r2SCAN+rVV10 shifted to the HSE06 gap predicts that C₈H₁₄O₄ [P2₁/c, monoclinic] has an onset of direct absorption at 1 per μm of 7.34 eV, a computed onset above band gap of 0.36 eV, an onset of direct absorption at 10 per μm of 8.09 eV, a direct absorption at 589 nm of 0.00 per μm and an efficiency of an ideal solar cell 0.5 μm thick by direct absorption of 0.0 %. r2SCAN+U predicts that BaMnF₆ [R3̄, rhombohedral] has a mean electron mass of 4.90 m_e. DFT-r2SCAN gives Cu₂Au₈In [C2/m, monoclinic] a colour CIELAB (L*) of 84, a colour CIELAB (a*) of 7, a colour CIELAB (b*) of 12 and a colour CIELAB (C*) of 14. DFT-HSE06 predicts that Y2O3 [R-3c] has a computed band gap of 6.05 eV. Measurements on Y2O3 (cubic, Ia-3) find a band gap of 5.6 eV.